Computed values

1. HfZrO<sub>4</sub> (hafnium zirconium oxide) in Pc, complex of interstitial H and an Al substitutional on Zr, polar orthorhombic phase, Hf and Zr in alternate (001) planes, charge -1, spin 1/2, about C1 symmetry, nucleus: O with 2 Zr at 2.11 to 2.30 Å and 2 Hf at 2.13 to 2.17 Å, 2.3 Å from the atom with the most spin: DD-PBE0 on HSE06 geometries (remark: this charge is never the stable one) a<sub>iso</sub>(¹⁷O) -6.93 MHz, A<sub>dip</sub>(¹⁷O) (A∥ = A<sub>iso</sub> + 2A_dip) -6.13 MHz, C<sub>Q</sub>(¹⁷O) -1.01 MHz, ∫(ρ↑ − ρ↓) dV over the atom's Voronoi cell 0.079 electrons
2. periclase (MgO), Nb substitutional on Mg, charge +1, spin 1, about D4h symmetry, nucleus: O with 5 Mg at 2.06 to 2.13 Å and 1 Nb at 2.18 Å, 2.18 Å from the atom with the most spin, mean of 2 alike: DD-PBE0 on HSE06 geometries a<sub>iso</sub>(¹⁷O) -1.01 MHz, A<sub>dip</sub>(¹⁷O) (A∥ = A<sub>iso</sub> + 2A_dip) 3.19 MHz, C<sub>Q</sub>(¹⁷O) -1.04 MHz, ∫(ρ↑ − ρ↓) dV over the atom's Voronoi cell 0.095 electrons
3. monoclinic ZrO<sub>2</sub>, complex of an O-site vacancy and a Ti substitutional on Zr, charge -1, spin 1/2, on the O site with 3 Zr at a mean 2.09 Å, about C1 symmetry, nucleus: O with 2 Zr at 2.03 to 2.05 Å and 1 Ti at 2.06 Å, 2.06 Å from the atom with the most spin: HSE a<sub>iso</sub>(¹⁷O) 5.06 MHz, A<sub>dip</sub>(¹⁷O) (A∥ = A<sub>iso</sub> + 2A_dip) -1.73 MHz, C<sub>Q</sub>(¹⁷O) 0.60 MHz, asymmetry of the EFG tensor 0.67, ∫(ρ↑ − ρ↓) dV over the atom's Voronoi cell 0.009 electrons, N<sub>s</sub>↑ − N<sub>s</sub>↓ in the atom's PAW sphere -0.001 electrons
4. rutile TiO<sub>2</sub>, Ni substitutional on Ti, charge +2, spin 1, about Cs symmetry, nucleus: O with 3 Ti at 1.88 to 2.13 Å, 2.74 Å from the atom with the most spin: PBEsol on HSE06 geometries (remark: a lower, rearranged state exists; the ground state is unsure; not a gapped ground state in this method) a<sub>iso</sub>(¹⁷O) -4.15 MHz, A<sub>dip</sub>(¹⁷O) (A∥ = A<sub>iso</sub> + 2A_dip) 2.94 MHz, C<sub>Q</sub>(¹⁷O) -1.54 MHz, ∫(ρ↑ − ρ↓) dV over the atom's Voronoi cell 0.070 electrons
5. α-Al<sub>2</sub>O<sub>3</sub>, complex of interstitial Cu and a Ca substitutional on Al, charge -1, spin 1/2, about C3 symmetry, nucleus: O with 3 Al at 1.79 to 1.88 Å and 1 Cu at 2.10 Å, 2.46 Å from the atom with the most spin, mean of 3 alike: r2SCAN on HSE06 geometries (remark: this charge is never the stable one; in a test radical the isotropic part was over 25% off the all-electron value) a<sub>iso</sub>(¹⁷O) -167 MHz, A<sub>dip</sub>(¹⁷O) (A∥ = A<sub>iso</sub> + 2A_dip) -14.1 MHz
6. cubic Y<sub>2</sub>O<sub>3</sub>, complex of interstitial H and an Al substitutional on Y, charge 0, spin 1/2, on the Y site with 6 O at a mean 2.28 Å, about C1 symmetry, nucleus: O with 4 Y at 2.24 to 2.30 Å and 1 H at 2.45 Å, 2.45 Å from the atom with the most spin: PBEsol on HSE06 geometries (remark: this charge is never the stable one) a<sub>iso</sub>(¹⁷O) -7.19 MHz, A<sub>dip</sub>(¹⁷O) (A∥ = A<sub>iso</sub> + 2A_dip) -5.80 MHz, C<sub>Q</sub>(¹⁷O) 0.97 MHz, ∫(ρ↑ − ρ↓) dV over the atom's Voronoi cell 0.035 electrons
7. zircon (ZrSiO<sub>4</sub>), complex of an O-site vacancy and an Al substitutional on Si, charge 0, spin 1/2, about Cs symmetry, nucleus: O with 1 Si at 1.63 Å and 2 Zr at 2.07 to 2.28 Å, 5.51 Å from the atom with the most spin: PBEsol on HSE06 geometries a<sub>iso</sub>(¹⁷O) -12.5 MHz, A<sub>dip</sub>(¹⁷O) (A∥ = A<sub>iso</sub> + 2A_dip) -0.96 MHz, C<sub>Q</sub>(¹⁷O) -2.71 MHz, ∫(ρ↑ − ρ↓) dV over the atom's Voronoi cell 0.007 electrons
8. α-quartz SiO2 in P3221, S on O's site next to Sn on Si's site, charge +3, spin 1/2, about C1 symmetry, nucleus: O with 1 S at 1.55 Å and 1 Si at 1.74 Å, 1.55 Å from the atom with the most spin: HSE a<sub>iso</sub>(¹⁷O) -20.1 MHz, A<sub>dip</sub>(¹⁷O) (A∥ = A<sub>iso</sub> + 2A_dip) -26.8 MHz, C<sub>Q</sub>(¹⁷O) -8.50 MHz, asymmetry of the EFG tensor 0.23, ∫(ρ↑ − ρ↓) dV over the atom's Voronoi cell 0.145 electrons, N<sub>s</sub>↑ − N<sub>s</sub>↓ in the atom's PAW sphere 0.003 electrons